First-principles data

| formula | space group | case | method | remark | result |
|---|---|---|---|---|---|
| AgAl<sub>2</sub>CuTe<sub>4</sub> | P1 | - | r²SCAN | - | directionally averaged hole effective mass (harmonic mean) 0.307 m_e; relative energy E<sub>rel</sub> (reference: I-4 ordering) 52.02 meV/atom |
| Zr4Pt4SnGeSi2 | Pm | - | GGA-PBEsol | - | directionally averaged hole effective mass (harmonic mean) 0.494 m_e |
| Ba<sub>2</sub>S<sub>6</sub>SeSn | Pmn2<sub>1</sub> | - | LAK | - | directionally averaged hole effective mass (harmonic mean) 0.636 m_e |
| scheelite-type strontium molybdate(VI) | - | - | GGA-PBEsol | - | directionally averaged hole effective mass (harmonic mean) 2.483 m_e |
| Pb<sub>4</sub>S<sub>3</sub>Te | C2/m | +1.5% uniaxial strain along [100], other dimensions held | r²SCAN | - | directionally averaged hole effective mass (harmonic mean) 0.165 m_e |
| BaCdHN | P6<sub>3</sub>mc | - | WC | - | directionally averaged hole effective mass (harmonic mean) 1.128 m_e; median optical excitation energy 3.984 eV |
| Al<sub>4</sub>GaSb<sub>5</sub> | I-4m2 | - | mTASK | - | directionally averaged hole effective mass (harmonic mean) 0.204 m_e |
| GaIn<sub>7</sub>S<sub>4</sub>Se<sub>4</sub> | P3m1 | - | r2SCAN+D3(BJ) | - | directionally averaged hole effective mass (harmonic mean) 0.333 m_e |
| hexagonal Ge2Bi2Te5 | P-3m1 | -2.4% biaxial strain in the (0001) plane | GGA-PBEsol | - | directionally averaged hole effective mass (harmonic mean) 0.161 m_e |
| Ag<sub>3</sub>CuS<sub>2</sub> | I4<sub>1</sub>/a | - | AM05 | doubtful | directionally averaged hole effective mass (harmonic mean) 0.683 m_e |
| Mg<sub>2</sub>PbSe<sub>4</sub>Sn | Pmm2 | - | GAM | - | directionally averaged hole effective mass (harmonic mean) 0.470 m_e |
| Cu4Al2InBS8 | C2 | (001) in-plane biaxial strain of +0.5% | r²SCAN | - | directionally averaged hole effective mass (harmonic mean) 0.932 m_e; E(ε) − E(0) 0.372 meV/atom; average in-plane stress (σ<sub>xx</sub> + σ<sub>yy</sub>)/2 (tensile > 0) 0.815 GPa |
| GeHfO<sub>8</sub>Si<sub>2</sub> | P3 | +1.6% biaxial strain in the (0001) plane | TPSS | doubtful | directionally averaged hole effective mass (harmonic mean) 2.363 m_e |
| CaK2Se2 | P-3m1 | +0.8% biaxial strain in the (10-10) plane | DFT-LDA | doubtful | directionally averaged hole effective mass (harmonic mean) 2.212 m_e |
| GeH<sub>2</sub>Sr<sub>3</sub> | Cmcm | - | r²SCAN | - | directionally averaged hole effective mass (harmonic mean) 0.816 m_e |
| Cd<sub>2</sub>HgTe<sub>4</sub>Zn | Pmm2 | - | N12 | doubtful: the gap is so narrow that the bands may be inverted | directionally averaged hole effective mass (harmonic mean) 0.080 m_e |